Simulation summary

Cu3Au-type Pt$_{3}$Mn, Co on the Mn site (Co$_{Mn}$), substituted fraction x = 1/8
functional: DFT-HSE06
remark: doubtful: the run may have ended in a false, metastable or unconverged electronic or spin state
density of states within about 0.4 eV of the Fermi level: 0.525 states/eV per atom
spin polarisation near the Fermi level: 2.14 %
net spin moment of the cell: 37.95 μB

Cu6Al (R-3m)
functional: DFT-r2SCAN
lattice constant a: 2.594 Å
lattice constant c: 43.10 Å
density: 8.096 g/cm³
mean distance to the nearest neighbour: 2.533 Å
shortest distance between two atoms: 2.518 Å